Calculated properties

Task: estimate the PBEsol result for TlK2PO4 [Imm2, No. 44].
Answer: cell volume per atom 17.1 Å^3/atom

Task: estimate the r²SCAN+D3(BJ) result for ZrMo2Se8 [P-3m1] (remark: doubtful).
Answer: c 6.318 Å

Q: What does PBEsol give for InAuY2 [P4/mmm, No. 123] (remark: without LO-TO splitting)?
A: The highest Γ-point phonon frequency is 158 cm⁻¹.

Q: What does HSE06 give for CaSr3F8 [I4/mmm, No. 139]?
A: The lowest optical phonon frequency at Γ (imaginary shown as negative) is 110.2 cm⁻¹.

Task: estimate the PBEsol result for Cs3RbNa2P2 [P3m1].
Answer: formation energy per atom -0.25 eV atom⁻¹

Q: What does PBEsol give for half-Heusler PtScSb [F-43m, No. 216] (remark: without LO-TO splitting)?
A: The highest Γ-point phonon frequency is 229 cm⁻¹.

Q: What does N12 give for defect chalcopyrite Al2CdTe4?
A: The formation energy per atom is -0.36 eV atom⁻¹.

Task: estimate the r²SCAN result for TaWZr2C4 [P2/m].
Answer: formation energy per atom -0.74 eV atom⁻¹

Q: What does LDA give for Ru2MgCa2 [Immm, No. 71] (remark: doubtful: it includes the strain energy of another functional's geometry)?
A: The formation energy per atom is 0.06 eV atom⁻¹.

Q: What does TM give for L12 Pt3Ni?
A: The calculated VBM–CBM gap is 0.00 eV.

Task: estimate the r²SCAN+D3(BJ)-ATM result for Sn2SiS3Se3 [P3m1].
Answer: calculated direct gap Eg,dir 1.272 eV

Task: estimate the PET-OMAD-S+D3(BJ) (machine-learned potential) result for Sr4As2HBr [R-3m].
Answer: cell volume per atom 27.3 Å^3/atom